{"compound": "amorphous In-Ga oxide (In:Ga = 1:5)", "system": "Ga atom (bonded to 4 O at 1.82 to 1.92 Å), defect-free, quenched sample 4", "method": "LAK on r2SCAN geometries", "remark": "such values missed their lab check; a learned potential made the glass", "NQCC C_Q for Ga-71 [MHz]": 24.6}